## LaCrTeO<sub>6</sub> in P-31c
r²SCAN+U results
a-axis thermal pressure coefficient at 300 K: 1.9 MPa/K
thermal pressure coefficient along the b axis at 300 K: 1.9 MPa/K
compressive thermal stress along c per unit temperature rise in a fixed cell at 300 K: 1.2 MPa/K

## La<sub>3</sub>Pt<sub>4</sub>Zn<sub>4</sub> in Immm
r2SCAN results
a-axis thermal pressure coefficient at 300 K: 4.2 MPa/K
thermal pressure coefficient along the b axis at 300 K: 3.9 MPa/K
compressive thermal stress along c per unit temperature rise in a fixed cell at 300 K: 3.6 MPa/K

## copper germanium sulfide in Imm2
r2SCAN results
a-axis thermal pressure coefficient at 300 K: 2.8 MPa/K
thermal pressure coefficient along the b axis at 300 K: 2.8 MPa/K
compressive thermal stress along c per unit temperature rise in a fixed cell at 300 K: 2.8 MPa/K

## Ba<sub>4</sub>Al<sub>5</sub> in P6<sub>3</sub>/mmc
r2SCAN results
a-axis thermal pressure coefficient at 300 K: 1.6 MPa/K
thermal pressure coefficient along the b axis at 300 K: 1.6 MPa/K
compressive thermal stress along c per unit temperature rise in a fixed cell at 300 K: 1.3 MPa/K

## Sc<sub>2</sub>Ni<sub>2</sub>Sn in P4/mbm
r2SCAN results
a-axis thermal pressure coefficient at 300 K: 4.1 MPa/K
thermal pressure coefficient along the b axis at 300 K: 4.1 MPa/K
compressive thermal stress along c per unit temperature rise in a fixed cell at 300 K: 4.4 MPa/K

## Fe2P-type palladium silicide
r2SCAN results
a-axis thermal pressure coefficient at 300 K: 8.3 MPa/K
thermal pressure coefficient along the b axis at 300 K: 8.3 MPa/K
compressive thermal stress along c per unit temperature rise in a fixed cell at 300 K: 6.8 MPa/K

## φ-Mn<sub>3</sub>Al<sub>10</sub>
r2SCAN results
a-axis thermal pressure coefficient at 300 K: 4.1 MPa/K
thermal pressure coefficient along the b axis at 300 K: 4.1 MPa/K
compressive thermal stress along c per unit temperature rise in a fixed cell at 300 K: 3.9 MPa/K

## chalcopyrite copper indium telluride
r²SCAN+rVV10 results
a-axis thermal pressure coefficient at 300 K: 1.4 MPa/K
thermal pressure coefficient along the b axis at 300 K: 1.4 MPa/K
compressive thermal stress along c per unit temperature rise in a fixed cell at 300 K: 1.3 MPa/K

## Sr<sub>5</sub>V<sub>3</sub>O<sub>13</sub> in P6<sub>3</sub>/m
r2SCAN results
a-axis thermal pressure coefficient at 300 K: 2.4 MPa/K
thermal pressure coefficient along the b axis at 300 K: 2.4 MPa/K
compressive thermal stress along c per unit temperature rise in a fixed cell at 300 K: 2.4 MPa/K

## Y3TaO7 in C2221
r2SCAN results
a-axis thermal pressure coefficient at 300 K: 0.68 MPa/K
thermal pressure coefficient along the b axis at 300 K: 2.7 MPa/K
compressive thermal stress along c per unit temperature rise in a fixed cell at 300 K: 4.0 MPa/K

## SrAu<sub>3</sub>In<sub>3</sub> in Pmmn
r2SCAN results
a-axis thermal pressure coefficient at 300 K: 4.2 MPa/K
thermal pressure coefficient along the b axis at 300 K: 3.8 MPa/K
compressive thermal stress along c per unit temperature rise in a fixed cell at 300 K: 3.6 MPa/K

## copper(II) metaarsenite in P4<sub>2</sub>/mbc
r2SCAN results
a-axis thermal pressure coefficient at 300 K: 1.6 MPa/K
thermal pressure coefficient along the b axis at 300 K: 1.6 MPa/K
compressive thermal stress along c per unit temperature rise in a fixed cell at 300 K: 0.60 MPa/K

## HoPtSn in P-62m
r2SCAN results
a-axis thermal pressure coefficient at 300 K: 4.0 MPa/K
thermal pressure coefficient along the b axis at 300 K: 4.0 MPa/K
compressive thermal stress along c per unit temperature rise in a fixed cell at 300 K: 3.9 MPa/K

## black phosphorus in Cmce
r²SCAN+rVV10 results
a-axis thermal pressure coefficient at 300 K: 1.3 MPa/K
thermal pressure coefficient along the b axis at 300 K: 0.46 MPa/K
compressive thermal stress along c per unit temperature rise in a fixed cell at 300 K: 0.61 MPa/K